r2SCAN+rVV10 run on amorphous Al2O3 with 7.2 OH per nm², reaction O-H* + MoO2Cl2 → O-MoO2Cl* + HCl at a full inhibitor layer of tris(dimethylamino)(methyl)silane (bound by SiMe(NMe2)3 + H* → SiC5H15N2* + C2H7N; 1.8 per nm²), 1.11 nm² cell (remark: not checked against measurements; one patch of a glass that a learned potential made; other bonds change too; the slab has a lower form) finished: apparent activation energy relative to the separated reactants = -0.14 eV, activation energy E_a referenced to the adsorbed state = 1.14 eV, reaction energy with the products still adsorbed, referenced to the separated reactants = -0.54 eV, ΔE, separated reactants → separated products = -0.17 eV
HSE06-D3(BJ)//r2SCAN+rVV10 run on a-SiO2 (4.1 OH/nm²), reaction O-H* + MoO2Cl2 → O-MoO2Cl* + HCl at a full inhibitor layer of 1,3-dimethylimidazol-2-ylidene (bound by IMe + H* → C5H9N2*; 0.7 per nm²), 1.45 nm² cell (remark: not checked against measurements; one patch of a glass that a learned potential made; the slab has a lower form) finished: apparent activation energy relative to the separated reactants = -0.28 eV, activation energy E_a referenced to the adsorbed state = 1.27 eV, reaction energy with the products still adsorbed, referenced to the separated reactants = -0.43 eV
r2SCAN+rVV10 run on β-Si3N4(0001) surface terminated with 6.0 OH nm⁻² and 6.0 NH nm⁻², reaction MoF6 → MoF5* + F* (opening one of the surface's Si-N bonds), 1.50 nm² cell (remark: this method missed its lab check on barriers; a lower path may exist; other bonds change too; the slab has a lower form) finished: apparent activation energy relative to the separated reactants = 2.08 eV
r2SCAN+rVV10 run on bare Ru(0001), reaction Hf(NO3)4 → HfN4O12* (with its ring open) at a full inhibitor layer of butanethiol (bound by BuSH → C4H9S* + ½ H2; 5.7 per nm²), 1.57 nm² cell (remark: not checked against measurements; an unconfirmed saddle; the inhibitors move aside, over an unknown barrier) finished: apparent activation energy relative to the separated reactants = 1.61 eV
r2SCAN+rVV10 run on a-HfO2 (6.7 OH/nm²), reaction O-H* + HfCp(NMe2)3 → O-Hf(C5H5)(NMe2)2* + HNMe2 (HfCp(NMe2)3 = (cyclopentadienyl)tris(dimethylamido)hafnium) at a full inhibitor layer of hexafluoroacetylacetone (enol) (bound by Hhfac + OH* → C5HO2F6* + H2O; 2.5 per nm²), less one molecule per cell,, 1.19 nm² cell (remark: not checked against measurements; from a constrained structure, not a true saddle; one patch of a glass that a learned potential made; the reference layer relaxed to a lower form) finished: apparent activation energy relative to the separated reactants = -0.18 eV, activation energy E_a referenced to the adsorbed state = 0.84 eV, inhibitor-induced shift in transition-state energy (inhibited minus uninhibited surface, each at its best site) = 1.55 eV
optB88-vdW//r2SCAN+rVV10 run on clean (110) facet of W, reaction [CH3S]* + Hf(NMe2)4 → NMe2* + [CH3S]Hf(NMe2)3 (Hf(NMe2)4 = tetrakis(dimethylamido)hafnium) at a full inhibitor layer of methanethiol (bound by MeSH → CH3S* + ½ H2; 8.1 per nm²), less one molecule per cell,, 1.48 nm² cell (remark: not checked against measurements; an inhibitor lifts off the surface, over an unknown barrier; from a constrained structure, not a true saddle; the reference layer relaxed to a lower form) finished: apparent activation energy relative to the separated reactants = 2.46 eV, activation energy E_a referenced to the adsorbed state = 3.43 eV
optB88-vdW//r2SCAN+rVV10 run on TiN(111), with a full layer of O in the places of the next N, and H on one O in three, reaction Ru(tmm)(CO)3 → Ru(tmm)(CO)2* + CO (Ru(tmm)(CO)3 = tricarbonyl(trimethylenemethane)ruthenium) at a full inhibitor layer of trimethoxy(propyl)silane (bound by Si(nPr)(OMe)3 + H* → SiC5H13O2* + CH4O; 1.8 per nm²), 1.62 nm² cell (remark: not checked against measurements; from a constrained structure, not a true saddle) finished: apparent activation energy relative to the separated reactants = 1.32 eV, activation energy E_a referenced to the adsorbed state = 2.10 eV, inhibitor-induced shift in transition-state energy (inhibited minus uninhibited surface, each at its best site) = 0.41 eV